Computed values

r2SCAN gives amorphous InGaZnO$_{4}$ with one O atom replaced by Cl (at an O site originally bonded to Ga at 1.83 Å, Zn at 1.93 Å, Zn at 1.96 Å) (remark: a learned potential made the glass; not checked against measurements; one site in one model; includes a lasting rearrangement of the glass) a reaction energy for filling the oxygen vacancy with ½Cl$_{2}$ (charge state 0 → +1, Fermi level at the CBM, negative if favorable) of -3.62 eV and a reaction energy for filling the oxygen vacancy with ½Cl$_{2}$ (charge state +2 → +1, Fermi level at the CBM, negative if favorable) of -2.66 eV.
HSE06 predicts that amorphous gallium zinc oxide (2:1 Ga:Zn) with one O replaced by Cl (at an O site originally bonded to Ga at 1.83 Å, Ga at 1.84 Å, Zn at 2.02 Å) (remark: a learned potential made the glass; not checked against measurements; one site in one model; includes a lasting rearrangement of the glass) has a reaction energy for filling the oxygen vacancy with ½Cl$_{2}$ (charge state 0 → +1, Fermi level at the CBM, negative if favorable) of -1.59 eV and a reaction energy for filling the oxygen vacancy with ½Cl$_{2}$ (charge state +2 → +1, Fermi level at the CBM, negative if favorable) of -3.05 eV.
DD-PBE0 gives amorphous indium gallium oxide (3:1 In:Ga) with one O replaced by Cl (mean over sites) (remark: a learned potential made the glass; not checked against measurements) a reaction energy for filling the oxygen vacancy with ½Cl$_{2}$ (charge state +2 → +1, Fermi level at the CBM, negative if favorable) of -1.39 eV.
HSE06 predicts that the chlorine-on-oxygen substitutional defect in amorphous indium-gallium-zinc oxide (In:Ga:Zn molar ratio of 4:2:3) (at an O site originally bonded to Ga at 1.82 Å, Zn at 1.97 Å, Zn at 2.02 Å, In at 2.26 Å) (remark: a learned potential made the glass; not checked against measurements; one site in one model; includes a lasting rearrangement of the glass) has a reaction energy for filling the oxygen vacancy with ½Cl$_{2}$ (charge state +2 → +1, Fermi level at the CBM, negative if favorable) of -1.37 eV.
HSE06 predicts that amorphous indium zinc oxide (2:1 In:Zn) with one O replaced by F (at an O site originally bonded to Zn at 1.89 Å, Zn at 1.98 Å, In at 2.15 Å, In at 2.18 Å) (remark: a learned potential made the glass; not checked against measurements; one site in one model; includes a lasting rearrangement of the glass) has a reaction energy for filling the oxygen vacancy with ½F$_{2}$ (charge state +2 → +1, Fermi level at the CBM, negative if favorable) of -3.63 eV.